formula & space group & case & functional & remark & result \\
\hline
Y6Ga2Al & #189 & neutral yttrium vacancy defect (Vac_{Y}) (12-fold site), 27-atom supercell & SOGGA & - & N(E) within ~0.4 eV of EF 1.262 states/eV per atom \\
6H-BaRuO3 & - & potassium substitutional on barium (K_{Ba}) (site 1 of 2), 1 of 6 replaced & DFT-PBEsol & - & N(E) within ~0.4 eV of EF 0.651 states/eV per atom \\
HfZrAu2 & #99 & - & WC & - & N(E) within ~0.4 eV of EF 0.517 states/eV per atom \\
AgMnSe2 & R3m & - & DFT-r2SCAN & not the ground state & N(E) within ~0.4 eV of EF 0.357 states/eV per atom; DOS spin polarization near EF 97.12 %; largest single-site spin moment (m_max) 4.089 μB \\
Co3CuS8 & R-3 & Sn substituting for Co, 1 in 6 & DFT-PBEsol & - & N(E) within ~0.4 eV of EF 0.477 states/eV per atom; DOS spin polarization near EF 21.16 %; net μ_spin per cell 4.512 μB; largest single-site spin moment (m_max) 0.961 μB \\
Mg9LaSc2 & #12 & - & DFT-HSE06 & - & N(E) within ~0.4 eV of EF 0.678 states/eV per atom \\
La2YAg & #12 & neutral silver vacancy defect (Vac_{Ag}), 32-atom supercell & DFT-HSE06 & - & N(E) within ~0.4 eV of EF 0.955 states/eV per atom \\
Mn3Ir2Pt10Ga & #25 & small pair separation & DFT (LDA) & - & N(E) within ~0.4 eV of EF 0.823 states/eV per atom; DOS spin polarization near EF 33.23 %; net μ_spin per cell 11.52 μB; largest single-site spin moment (m_max) 3.615 μB \\
Ti2WSi2 & #127 & neutral silicon vacancy defect (Vac_{Si}), 30-atom supercell & DFT-HSE06 & - & N(E) within ~0.4 eV of EF 0.352 states/eV per atom \\
Ti3RhZn2 & #99 & - & DFT-r2SCAN & - & N(E) within ~0.4 eV of EF 0.656 states/eV per atom \\
delta-Al3Ni2 & - & - & DFT (LDA) & - & N(E) within ~0.4 eV of EF 0.283 states/eV per atom \\
IrSb & #194 & platinum substitutional on iridium (Pt_{Ir}), 1 of 24 replaced & r2SCAN+SOC & - & N(E) within ~0.4 eV of EF 0.477 states/eV per atom \\
YPdSn & #189 & zirconium substitutional on yttrium (Zr_{Y}), 16.7% Zr doping & HSE12s & - & N(E) within ~0.4 eV of EF 0.294 states/eV per atom \\
Hf4SSe6Te & #156 & neutral hafnium vacancy defect (Vac_{Hf}) (site 2 of 4), 36-atom supercell & HSE06+D3(BJ) & - & N(E) within ~0.4 eV of EF 0.171 states/eV per atom \\
MgLaRhGe2 & #119 & strontium substitutional on lanthanum (Sr_{La}), 1 of 5 replaced & HISS & - & N(E) within ~0.4 eV of EF 0.353 states/eV per atom \\
Sc3Co8Sn & #156 & - & DFT-PBEsol & - & N(E) within ~0.4 eV of EF 1.205 states/eV per atom; DOS spin polarization near EF -34.22 %; largest single-site spin moment (m_max) 0.987 μB \\